Relaxed structures from a DFT study of a Ga vacancy near the interface of Si3N4 on the polar faces of Al0.25Ga0.75N

They can include metastable forms and reference structures, such as a clean host or a free molecule. Learned potentials proposed many of the starting structures, and made any amorphous part.

A periodic cell (Al40Ga109H42N292Si100, charge -2, net moment 1 μB), relaxed in HSE06:
583
Lattice="11.0371 11.4701 0 -11.9201 11.4701 0 -0.3003 -0.2072 23.7841" pbc="T T T"
H -4.182 10.315 0.019
H 7.301 10.318 0.013
N 0.04 6.632 0.534
N -1.72 12.672 0.47
N 9.758 12.672 0.471
N -0.402 18.104 0.526
N -2.304 4.41 0.677
N -2.747 15.882 0.671
N 0.752 3.523 0.835
N 2.123 8.9 0.845
N -0.915 9.682 0.828
N -7.174 11.077 0.768
N 4.307 11.076 0.765
N -4.929 13.45 0.792
N 6.552 13.451 0.795
N -8.088 14.186 0.829
N 3.391 14.185 0.828
N 0.31 14.995 0.83
N -5.83 16.497 0.759
N 5.65 16.497 0.764
N 1.682 20.372 0.841
N -1.356 21.154 0.821
N -3.172 7.373 0.92
N -6.233 8.043 0.912
N 5.244 8.042 0.91
N -10.284 11.887 0.947
N 1.196 11.886 0.95
N 2.66 17.278 0.948
N -3.614 18.846 0.91
N 3.1 5.806 0.953
N -4.006 10.421 1.006
N 7.473 10.422 1
Ga -3.178 13.971 1.244
Ga 8.303 13.967 1.249
Ga -1.337 7.858 1.339
Al -2.226 10.971 1.321
Al 9.254 10.969 1.322
Ga -1.779 19.331 1.333
Al 0.407 1.677 1.359
Ga -0.526 4.871 1.397
Ga -3.644 5.574 1.445
Ga 1.79 7.05 1.378
Al 0.84 10.191 1.426
Ga -5.382 11.746 1.424
Ga 6.1 11.744 1.423
Ga -8.56 12.364 1.438
Ga 2.922 12.364 1.436
Al -0.034 13.15 1.355
Ga -6.232 14.661 1.397
Ga 5.247 14.66 1.4
Ga -0.968 16.345 1.39
Ga -4.086 17.048 1.439
Ga 1.347 18.522 1.374
Al 0.397 21.662 1.424
Ga 2.581 4.096 1.46
Al 4.763 6.269 1.453
Ga -4.491 8.632 1.548
Ga 6.989 8.632 1.543
Ga -7.579 9.33 1.496
Ga 3.902 9.33 1.496
Ga 2.139 15.569 1.455
Al 4.321 17.739 1.454
N -2.25 10.937 3.235
N 9.23 10.937 3.232
N -3.128 13.985 3.245
N 0.359 1.754 3.272
N -2.685 2.514 3.252
N -0.514 4.845 3.308
N -1.375 7.84 3.295
N 0.863 10.076 3.33
N -0.082 13.226 3.267
N -0.956 16.318 3.298
N -1.817 19.312 3.284
N 0.42 21.547 3.325
N 2.575 4.055 3.404
N -3.652 5.546 3.366
N 4.825 6.328 3.369
N 1.734 7.111 3.37
N 6.949 8.614 3.445
N -7.581 9.321 3.417
N 3.898 9.322 3.417
N -5.394 11.675 3.368
N 6.087 11.675 3.366
N -8.428 12.424 3.381
N 3.053 12.426 3.38
N -6.259 14.791 3.351
N 5.221 14.791 3.354
N 2.135 15.526 3.397
N -4.095 17.019 3.357
N 4.385 17.799 3.37
N 1.292 18.583 3.363
N -4.53 8.613 3.452
Al 3.043 5.828 3.928
Ga -0.93 9.647 3.936
Ga -10.234 11.912 3.931
Ga 1.246 11.919 3.923
Ga -1.821 12.715 3.943
Ga -4.922 13.484 3.932
Ga 6.557 13.481 3.934
Ga -2.718 15.759 3.948
Al 2.598 17.3 3.925
Ga -1.372 21.115 3.942
Ga 0.804 3.516 3.973
Ga -2.275 4.284 3.956
Ga -0.031 6.605 3.998
Ga -3.148 7.34 3.983
Al -6.265 8.078 4.018
Al 5.219 8.078 4.016
Al 2.141 8.853 4.001
Ga -4.026 10.435 3.974
Ga 7.457 10.434 3.977
Ga -7.135 11.143 4.04
Ga 4.347 11.144 4.038
Ga 9.658 12.707 3.951
Ga -8.016 14.223 3.994
Ga 3.461 14.227 3.993
Ga 0.362 14.994 3.965
Al -5.83 16.526 3.975
Al 5.646 16.526 3.978
Ga -0.477 18.08 3.996
Ga -3.586 18.813 3.982
Al 1.695 20.325 4.002
N 3 5.84 5.85
N 2.559 17.31 5.842
N -1.38 1.22 5.897
N 0.775 3.539 5.923
N -2.225 4.296 5.901
N -0.03 6.555 5.944
N -3.142 7.358 5.915
N -6.286 8.128 5.892
N 5.193 8.127 5.888
N 2.166 8.85 5.898
N -9.314 8.853 5.893
N -0.942 9.648 5.883
N -4.055 10.453 5.921
N 7.426 10.455 5.917
N -10.227 11.924 5.896
N 1.253 11.93 5.89
N -1.821 12.696 5.89
N -4.932 13.426 5.896
N 6.546 13.427 5.899
N -8.025 14.216 5.93
N 3.453 14.221 5.93
N 0.336 15.012 5.91
N -2.668 15.766 5.885
N -5.814 16.51 5.852
N 5.667 16.512 5.859
N -0.472 18.026 5.931
N -3.582 18.829 5.905
N -1.383 21.116 5.88
N -7.109 11.127 5.985
N 4.37 11.128 5.983
Ga -2.714 2.49 6.522
Ga 2.571 4.047 6.53
Al -0.494 4.795 6.531
Ga -3.605 5.553 6.504
Ga -6.709 6.318 6.525
Ga 4.78 6.32 6.523
Al 1.726 7.091 6.497
Ga -1.364 7.871 6.539
Ga -4.505 8.642 6.51
Ga 6.983 8.64 6.517
Al -7.589 9.361 6.532
Al 3.901 9.361 6.529
Ga -2.266 10.918 6.546
Al -5.373 11.683 6.536
Al 6.111 11.678 6.539
Ga -3.157 13.972 6.516
Ga -6.25 14.73 6.538
Ga 5.227 14.727 6.539
Ga 2.123 15.525 6.534
Al -0.938 16.272 6.525
Ga -4.042 17.03 6.505
Al 1.278 18.564 6.496
Ga 0.385 1.727 6.573
Ga -10.656 10.136 6.582
Ga 0.834 10.146 6.553
Ga 9.217 10.902 6.572
Ga -8.471 12.429 6.575
Ga 3.013 12.434 6.569
Ga -0.056 13.212 6.564
Ga -1.806 19.341 6.566
N -0.486 4.786 8.423
N -3.647 5.55 8.435
N 1.727 7.092 8.384
N -4.529 8.623 8.449
N 6.942 8.632 8.437
N -7.55 9.327 8.416
N 3.921 9.328 8.413
N -5.382 11.682 8.436
N 6.091 11.689 8.436
N -0.936 16.241 8.397
N -4.093 17.009 8.418
N 1.297 18.569 8.363
N 0.419 1.693 8.536
N -2.721 2.498 8.455
N 2.612 4.004 8.486
N -6.648 6.314 8.476
N 4.828 6.314 8.475
N -1.371 7.906 8.477
N -10.636 10.18 8.535
N 0.846 10.188 8.52
N -2.265 10.911 8.493
N 9.213 10.899 8.505
N -8.497 12.466 8.53
N 2.98 12.471 8.525
N -0.025 13.167 8.526
N -3.165 13.962 8.45
N -6.29 14.749 8.489
N 5.188 14.755 8.492
N 2.165 15.479 8.487
N -1.813 19.371 8.48
Ga -2.278 4.3 9.037
Ga -0.035 6.596 9.031
Ga -3.164 7.356 9.021
Al -6.257 8.087 9.034
Al 5.236 8.09 9.044
Ga -2.719 15.785 9.029
Ga -1.392 1.212 9.129
Ga 0.844 3.503 9.14
Al -5.372 5.033 9.055
Ga 3.029 5.812 9.097
Ga -9.336 8.848 9.121
Ga 2.159 8.855 9.114
Ga -4.05 10.406 9.085
Ga 7.432 10.4 9.094
Ga -7.171 11.127 9.068
Ga 4.313 11.133 9.069
Ga -1.832 12.708 9.11
Ga -4.937 13.468 9.095
Ga 6.54 13.465 9.098
Al -8.021 14.222 9.109
Al 3.45 14.233 9.107
Al -5.802 16.503 9.061
Ga 2.564 17.295 9.108
Ga -0.484 18.073 9.082
Ga -3.59 18.829 9.085
Ga -0.918 9.692 9.192
Al -10.207 11.904 9.196
Al 1.274 11.925 9.169
Ga 0.388 14.998 9.152
Ga -1.373 21.112 9.325
N -5.332 4.998 10.947
N -3.133 7.382 10.929
N -6.255 8.088 10.922
N 5.169 8.097 10.921
N -2.731 15.765 10.947
N -5.815 16.441 10.946
N -0.302 17.961 10.903
N -3.729 18.804 10.914
N -2.283 4.323 10.96
N 2.963 5.839 11.041
N -0.018 6.638 10.955
N -4.04 10.405 11.045
N 7.419 10.426 11.049
N -7.201 11.044 11.009
N 4.256 11.053 11.008
N -8.013 14.233 11.008
N 3.459 14.235 11.003
N 2.58 17.308 11.047
N -1.426 1.34 11.056
N 0.822 3.496 11.132
N -9.29 8.806 11.084
N 2.163 8.806 11.082
N 1.244 11.909 11.091
N -10.185 11.953 11.117
N -1.854 12.757 11.053
N -4.881 13.439 11.066
N 6.589 13.458 11.066
N 0.381 14.922 11.142
N -0.926 9.751 11.21
N -1.317 21.409 11.208
Ga -0.507 4.857 11.528
Ga 4.798 6.277 11.546
Ga 7.003 8.585 11.547
Ga -0.956 16.365 11.498
Ga -4.055 17.11 11.55
Al 0.349 1.689 11.645
Al -2.699 2.586 11.584
Ga -3.611 5.62 11.585
Ga -6.675 6.269 11.561
Ga -1.379 7.897 11.604
Ga -4.494 8.597 11.569
Al -7.558 9.259 11.602
Al 3.914 9.27 11.601
Ga -5.446 11.629 11.589
Ga 6.027 11.634 11.592
Al -3.132 14.054 11.575
Ga -6.247 14.699 11.628
Ga 5.222 14.701 11.623
Al 1.672 7.068 11.677
Ga 9.162 11.004 11.722
Ga -8.422 12.44 11.697
Ga 3.031 12.442 11.702
Al -0.089 13.165 11.653
Al 1.217 18.527 11.659
Ga 2.606 4.055 11.776
Ga -2.348 11.028 11.752
Ga 2.147 15.541 11.768
Ga -10.593 10.087 11.853
Ga 0.936 10.116 11.861
H 0.225 1.537 13.231
H -0.222 12.933 13.232
H -8.039 12.641 13.312
H 3.256 12.598 13.29
N -2.554 2.953 13.397
N -5.823 11.455 13.418
N 5.639 11.503 13.428
N -2.982 14.428 13.385
N -1.143 16.698 13.444
N -0.683 5.198 13.459
N -3.398 5.773 13.503
N -6.45 6.098 13.464
N 4.995 6.112 13.456
N -1.488 7.815 13.5
N -4.497 8.278 13.459
N 6.945 8.308 13.462
N -3.848 17.255 13.483
N 1.387 7.156 13.553
N -7.414 8.68 13.563
N 4.036 8.696 13.564
N 0.972 18.614 13.558
N -1.933 19.382 13.6
N 2.947 4.273 13.659
N -6.351 14.617 13.725
N 5.122 14.611 13.735
N 2.507 15.749 13.658
N -9.887 9.829 13.83
N 1.556 9.833 13.822
N -2.908 11.484 13.81
N 8.558 11.494 13.824
H -0.018 4.535 13.88
Si -2.329 4.567 13.936
H -7.205 9.615 13.944
H 4.246 9.63 13.949
H 6.094 14.861 13.945
H -0.467 16.042 13.857
Si -2.774 16.057 13.915
Si -3.084 7.412 14.009
Si -5.989 7.611 14.044
Si 5.472 7.624 14.035
H -5.381 14.858 13.953
Si -3.56 18.892 13.952
Si -0.218 6.838 14.114
Si -0.64 18.316 14.079
Si -7.369 16.124 14.204
Si 4.105 16.123 14.212
H 0.445 2.655 14.301
Si 2.372 8.352 14.315
H 9.3 10.984 14.345
H -0.005 14.132 14.287
Si 1.944 19.815 14.312
H -2.167 10.997 14.36
Si -6.372 12.802 14.399
Si -4.53 11.203 14.491
Si 6.942 11.202 14.486
Si 5.158 12.83 14.452
Si -3.103 13.21 14.563
Si 8.388 13.193 14.571
N 0.554 3.388 15.015
N 0.103 14.867 14.996
Si 2.174 3.902 15.122
Si -10.574 10.6 15.11
Si 0.887 10.613 15.114
N -4.689 12.865 15.128
Si 1.725 15.381 15.115
N 6.803 12.869 15.159
N -10.396 12.276 15.38
N 1.074 12.284 15.388
N -0.815 10.66 15.539
N -1.241 22.12 15.535
N -2.27 4.327 15.606
N -2.725 15.801 15.586
N -3.014 7.861 15.718
N -8.555 14.209 15.71
N 2.916 14.22 15.713
N -3.454 19.348 15.685
N -1.385 1.842 15.773
N -5.788 7.657 15.76
N 5.678 7.66 15.754
N -4.89 10.187 15.794
N 6.571 10.191 15.789
N -7.275 11.931 15.767
N 4.206 11.951 15.775
N -1.837 13.319 15.769
N -0.388 6.792 15.871
N -7.224 16.305 15.944
N 4.253 16.309 15.95
N -0.823 18.275 15.854
Si -0.862 3.46 16.026
N -8.668 8.047 16.017
N 2.796 8.054 16.013
Si -1.315 14.942 16.008
Si -0.1 0.809 16.125
Si -0.553 12.291 16.133
Si -8.901 12.648 16.145
Si 2.574 12.659 16.146
H -2.418 5.122 16.209
H -2.876 16.597 16.188
N 1.943 5.253 16.256
Si -4.446 8.596 16.289
Si 7.028 8.601 16.268
N 1.498 16.724 16.254
Si -1.674 7.588 16.75
Si 4.365 7.938 16.746
Si -2.117 19.062 16.724
Si -7.105 7.934 16.75
N -10.189 10.035 16.761
N 1.276 10.034 16.755
Si -6.215 10.871 16.771
Si 5.258 10.875 16.773
Si -7.39 14.814 16.834
Si 4.082 14.821 16.841
H -5.529 13.509 16.901
H 5.956 13.528 16.918
Si 0.489 5.752 17.005
Si 0.043 17.234 16.991
Si 3.44 5.396 17.051
Si 2.991 16.871 17.053
Si -0.373 10.211 17.154
Si -0.803 21.675 17.151
Si -8.967 9.164 17.444
Si 2.501 9.168 17.443
N -7.232 9.578 17.388
N 4.233 9.584 17.383
N -0.413 4.218 17.471
N -0.862 15.693 17.456
N -6.237 13.826 17.571
N 5.239 13.837 17.58
H -4.671 6.057 17.7
H -5.116 17.53 17.686
N -1.18 8.921 17.793
N -9.334 12.831 17.792
N 2.144 12.834 17.794
N -1.622 20.389 17.783
N -0.148 0.321 17.859
N -2.079 6.439 17.947
N -0.596 11.795 17.863
N -2.524 17.915 17.927
N 4.048 6.707 17.95
N -4.396 8.773 18.008
N 7.079 8.776 17.993
N -5.076 11.597 18.032
N 6.398 11.599 18.031
N 3.611 18.175 17.955
N 3.498 4.01 18.06
N 3.049 15.485 18.065
H -9.905 12.102 18.189
H 1.576 12.102 18.191
N 0.601 6.749 18.442
N 0.159 18.222 18.434
H -3.168 13.618 18.498
H 8.311 13.618 18.505
Si -3.992 17.474 18.636
Si -3.549 6 18.651
Si -4.114 10.366 18.729
Si 7.364 10.367 18.72
Si -9.248 14.207 18.794
Si 2.226 14.21 18.796
Si -1.418 3.896 18.905
Si -1.863 15.37 18.892
N -1.832 2.215 18.981
Si -6.014 12.757 19.002
Si 5.462 12.758 19.005
N -2.278 13.688 18.981
N -3.125 4.437 19.201
Si -0.912 6.519 19.229
N -9.368 8.847 19.186
N 2.103 8.85 19.185
N -3.57 15.911 19.189
Si -1.357 17.992 19.212
Si -1.116 0.689 19.271
Si -1.563 12.164 19.276
N -2.506 10.679 19.358
N 8.972 10.678 19.35
Si -1.373 9.304 19.49
Si -1.816 20.772 19.477
Si -4.98 8.131 19.567
Si 6.497 8.133 19.554
Si 4.269 6.286 19.666
Si 3.826 17.755 19.669
N 1.298 3.037 19.824
Si 1.6 7.27 19.786
N -6.94 11.416 19.811
N 4.535 11.417 19.809
N 0.85 14.507 19.822
Si 1.156 18.74 19.782
N -0.55 4.984 19.935
N -0.996 16.457 19.923
N -8.114 13.774 19.986
N 3.361 13.777 19.988
N -6.501 16.385 20.027
N 4.979 16.383 20.031
N 2.56 5.867 20.128
N -3.983 6.867 20.103
N -6.586 7.931 20.122
N 4.892 7.933 20.114
N 2.115 17.336 20.126
N -4.426 18.339 20.089
N -1.583 7.78 20.173
N -4.842 9.759 20.17
N 6.635 9.76 20.161
N -5.527 13.966 20.216
N 5.949 13.962 20.223
N -2.027 19.249 20.162
Si -4.377 4.061 20.294
Si -4.819 15.536 20.285
N -0.029 9.895 20.442
Si -9.762 10.066 20.419
Si 1.716 10.068 20.422
N -9.783 11.793 20.361
N 1.694 11.794 20.361
N -0.471 21.364 20.431
Si 1.123 4.663 20.468
Si 0.675 16.136 20.461
Si -6.697 9.748 20.649
Si 4.782 9.749 20.644
Si -7.029 14.845 20.609
Si 4.449 14.845 20.612
Si -8.15 12.209 20.652
Si 3.326 12.211 20.652
Si 1.127 1.605 20.904
Si 0.684 13.077 20.903
H -0.828 22.176 20.947
N -0.491 0.94 20.997
H -0.385 10.71 20.954
N -0.934 12.411 20.998
Si -2.789 7.378 21.32
Si -3.232 18.847 21.309
H -0.298 19.695 21.344
N 0.694 7.366 21.402
H 0.148 8.225 21.352
N 0.25 18.837 21.397
N -8.339 9.894 21.516
N 3.14 9.893 21.515
Si -4.22 10.095 21.767
Si 7.26 10.094 21.759
N -4.132 4.325 22.034
N -3.548 11.749 22.022
N 7.933 11.748 22.019
N -4.575 15.798 22.026
N 0.77 4.831 22.182
N -1.937 6.032 22.214
N -3.282 8.746 22.175
N 8.196 8.744 22.165
N 5.531 10.154 22.246
N 0.324 16.302 22.175
N -2.38 17.503 22.206
N -5.949 10.154 22.252
N -7.854 12.414 22.33
N 3.624 12.413 22.33
N -7.412 15.116 22.266
N 4.067 15.116 22.269
Si -1.667 1.255 22.377
N 1.666 2.301 22.392
N -1.371 3.036 22.383
H -6.013 6.139 22.395
H 5.463 6.141 22.39
H -4.351 12.294 22.352
H 7.13 12.291 22.351
Si -2.11 12.727 22.378
N 1.225 13.772 22.391
N -1.814 14.506 22.38
Si -0.17 6.241 22.495
Si -0.614 17.713 22.489
Si -2.522 4.406 22.69
Si -2.965 15.878 22.683
Si -7.429 10.832 22.804
Si 4.052 10.831 22.801
Si -6.158 16.221 22.79
Si 5.321 16.22 22.795
Si 0.367 3.35 22.897
Si -8.5 13.885 22.893
Si 2.979 13.885 22.893
Si -0.075 14.823 22.892
H 1.89 8.681 23.61
H -1.262 9.457 23.59
H 1.45 20.154 23.606
H -1.703 20.931 23.583
H -3.525 7.328 23.695
H -6.503 7.887 23.678
H 4.974 7.886 23.675
H -3.967 18.802 23.685
